{"formula": "CH3CH2I* dissociation into CH3CHI* + H* on the Mo(110) surface at an acac coverage of 2.3 nm⁻²", "case": "1.75 nm² cell, acac: acetylacetonate", "xc": "harmonic transition-state theory on RPBE//rev-vdW-DF2", "remark": "the layer has a lower arrangement that the search missed; the reactant is unbound in this method, so this means little", "log10(k1/s⁻¹), forward step, T = 200 °C": -1.3, "log10(k1/s⁻¹), forward step, T = 300 °C": 1.1, "log10(k1/s⁻¹), forward step, T = 400 °C": 2.7}
{"formula": "C-type Sc2O3", "case": "substitutional Al impurity at the Sc site adjacent to a H interstitial, charge +1, C1 symmetry, local vibrational mode: the 3rd highest of 3, a bend or wag of H across its bond to O", "xc": "PBEsol at r2SCAN's lattice", "harmonic vibrational frequency [cm-1]": 884}
{"formula": "AlN", "case": "aluminum–nitrogen divacancy, total magnetization (μB): 1 for q = -1, 0 for q = -2", "xc": "HISS", "remark": "this method missed its lab check", "(2−/1−) defect level above the top of the valence band [eV]": 3.10, "(2−/1−) defect level below the bottom of the conduction band [eV]": 3.52}
{"formula": "amorphous Ga-Zn oxide (Ga:Zn = 2:1)", "case": "Zn atom (bonded to 4 O at 1.90 to 2.16 Å), defect-free, quenched sample 7", "xc": "r2SCAN with semicore states", "remark": "such values missed their lab check; a learned potential made the glass", "electric quadrupole interaction constant C_Q(⁶⁷Zn) [MHz]": 28.4}
{"formula": "GaInZnO4", "sg": "R3m, No. 160", "case": "substitutional Rh impurity at the In site, ordered model, q = 0, defect density 1e20 cm⁻³, orientational average", "xc": "HSE06 (partly with r2SCAN force constants) + T-matrix and Boltzmann transport", "remark": "the same calculation in r2SCAN missed its lab check; the real, disordered material conducts heat much less well; probably a little high, from the phonon mesh", "lattice thermal conductivity suppression (1 − κL/κL,0) at room temperature [%]": 4.8, "thermal resistivity increment ΔW (300 K) [m K/kW]": 2.0}
{"formula": "transition state of the gas-phase reaction Hf(CH3O)(MeCp)2(CH3) + cyclo[NHSiH2NHSiH2] → Hf(NHSiH2NHSiH2(cyclo[C(CH3)CHCHCHCH]))(CH3O)(MeCp)(CH3)", "case": "singlet path; second reactant: a molecular model of a silazane ring of two Si; surface modeled: silicon nitride", "xc": "ωB97X-D3(BJ)", "remark": "another of the model's groups binds in the highest saddle, which may lie too low", "breaking hafnium–carbon bond distance [Å]": 2.93, "Hf–C Mayer BO (bond being broken)": 0.30, "breaking silicon–nitrogen bond distance [Å]": 1.90, "Si–N Mayer BO (bond being broken)": 0.74, "forming Hf–N bond length [Å]": 2.23, "MBO(Hf···N) for the bond being formed": 0.53}
{"formula": "C diffusion along the Σ7 (321)[-111] symmetric tilt grain boundary in fcc Cu", "xc": "r2SCAN", "remark": "this method missed its lab check", "Em of interstitial C along [-111] [eV]": 0.80, "Em of interstitial C along [1-45] [eV]": 0.80}
{"formula": "oxygen vacancy near the HfO2/GaN(0001) interface", "case": "amorphous HfO2 on GaN(0001) (Ga face), interface no. 1, 3.3 Å from the interface into the HfO2, site with 4 Hf nearest neighbours", "xc": "HSE06", "remark": "one site in one model; one charge is only metastable; the glass itself may hold the carrier; the defect moves or rebonds away from this site; not converged with the cell's size; a lower structure may be missing; this method missed its lab check", "ε(+2/-2) − E_VBM, GaN [eV]": 4.04, "energy from the +2/-2 defect transition level up to the GaN CBM [eV]": -0.83, "ε(+2/-2) − E_VBM, a-HfO2 [eV]": 4.93, "energy from the +2/-2 transition level up to the amorphous HfO2 CBM [eV]": 0.63}
{"formula": "Al(111) (clean surface)", "case": "C atom (bonded to 3 H and N; one of 8 alike) of intact adsorbed Zr(NMe2)4, surface concentration Γ = 0.91 nm⁻²", "xc": "PBEsol ΔSCF on r2SCAN+rVV10 geometries", "remark": "its lab check passed, but had no case like this", "C 1s BE (vs. EF, one-point calibration to experiment) [eV]": 285.75}
{"formula": "monoclinic HfO2", "sg": "P21/c, No. 14", "case": "substitutional C impurity at the O site adjacent to a substitutional Zr impurity at the Hf site, charge -1, spin 1/2, on the O site with 4 Hf at a mean 2.20 Å, about C1 symmetry, nucleus: O with 3 Hf at 2.04 to 2.15 Å, 2.92 Å from the atom with the most spin", "xc": "DD-PBE0 on HSE06 geometries", "remark": "this charge is never the stable one", "isotropic part of the ¹⁷O hyperfine tensor [MHz]": -7.40, "A_dip(¹⁷O) (A∥ = A_iso + 2A_dip) [MHz]": -3.81, "¹⁷O quadrupolar coupling constant CQ [MHz]": -0.73, "spin density integrated over the atom's Voronoi cell [electrons]": 0.024}
{"formula": "MFM capacitor at V = 0 (film: Pca21 Hf0.5Zr0.5O2 (001), both electrodes: Ta (110))", "case": "8 cation planes thick, ordered alloy, bcc Ta strained to fit the film, abrupt single-domain model, polarization counted from cubic fluorite, polarized from bottom to top, with one O moved from the film's outermost layer into the electrode at the top interface, one per 79 Å², neutral cell", "xc": "r2SCAN+rVV10", "remark": "this method missed its lab check", "energy change on moving that oxygen atom into the electrode [eV]": 1.08}
{"formula": "Sb on Se's site in free-standing monolayer 1T-ZrSe2", "xc": "rev-vdW-DF2", "remark": "such values missed their lab check", "(0/1+) defect level above the top of the valence band [eV]": 0.15, "(0/1+) defect level below the bottom of the conduction band [eV]": 0.31, "ε(+1/0) − E_vac [eV]": -5.61, "(1−/0) defect level above the top of the valence band [eV]": 0.30, "(1−/0) defect level below the bottom of the conduction band [eV]": 0.15, "ε(0/-1) − E_vac [eV]": -5.46}
{"formula": "amorphous Ga-Zn mixed oxide with a molar Ga-to-Zn ratio of 5:1", "case": "O atom (bonded to 3 Ga; 3.02 Å from the defect) at an O vacancy (charge +2; the missing O was bonded to 3 Ga; nearest metals Ga at 1.8 Å, Ga at 2.0 Å, Ga at 2.4 Å, Ga at 3.2 Å and Ga at 3.2 Å)", "xc": "LAK on r2SCAN geometries", "remark": "such values missed their lab check; a learned potential made the glass; the sign means little, as η is near 1", "¹⁷O quadrupole coupling C_Q (eQV_zz/h) [MHz]": 4.44}
{"formula": "O-covered Ir(111) (0.25 ML, fcc sites, 2×2)", "case": "Co atom (bonded to 3 C and N, and to 2 Ir of the surface) of intact adsorbed Co(CO)3(NO), surface concentration Γ = 0.98 nm⁻²", "xc": "r2SCAN+rVV10", "remark": "partly dissociated, with a bond stretched by over 18%; at best metastable, as a reacted form is lower", "minimum bond distance r_min(Co–C) [Å]": 1.77, "max. Co-C bond distance [Å]": 1.92, "length of the Co–N bond [Å]": 1.95, "length of the shortest bond from cobalt to surface iridium [Å]": 2.52, "largest Co(adsorbate)–Ir(surface) bond distance [Å]": 2.59, "perpendicular height above the outermost heavy atom of the adsorbate-free substrate [Å]": 1.0}
{"formula": "gas-phase ion-pair formation e⁻ + SeMe(NiPr2) → Se(NiPr2)⁺ + CH3⁻ + e⁻", "xc": "PBE0-D3(BJ)//ωB97X-D3(BJ)", "remark": "not checked against measurements", "thermodynamic threshold (T = 0 K) [eV]": 9.50}
{"formula": "ZrSi2", "sg": "Cmcm, No. 63", "case": "substitutional Zn impurity at the Zr site", "xc": "optB86b-vdW on r2SCAN geometries", "remark": "not checked against measurements", "heat of solution of zinc (references: bulk Zn and bulk Zr) [eV]": 4.09}